Calculated properties

With DFT-LDA, we obtain for Ba-doped polar orthorhombic HfO2 (Pca2₁) with Ba on 9.38% of cation sites and charge-compensating vacancies on 4.69% of O sites (at zero stress, single quasirandom Hf29Ba3O61 supercell without domain walls, tensor axes: 1 long axis, 3 along P (P = 0 in fluorite)) (remark: not checked against measurements; a more distorted form of the stress-free polar phase is lower) an elastic stiffness C44 of 81 GPa, an elastic stiffness C55 of 79 GPa and an elastic stiffness C66 of 105 GPa.
Calculations on an In atom (bonded to 5 O; 3.49 Å from the defect) at an O vacancy holding one H (charge -1; as H on metal; the missing O was bonded to 2 In and 1 Ga; nearest metals Ga at 1.7 Å, In at 2.6 Å, Ga at 3.2 Å, Zn at 3.3 Å and In at 3.5 Å) in amorphous InGaZnO4 of low density (4.75 g/cm³) with r2SCAN meta-GGA (remark: such values missed their lab check, which had only other elements; a learned potential made the glass; it may ionize in a larger cell; metals trap two of the electrons, and in HSE06 such forms are almost never as stable as charge +1) yield a ¹¹⁵In quadrupolar coupling constant C_Q of -146 MHz and a quadrupolar asymmetry of 0.46.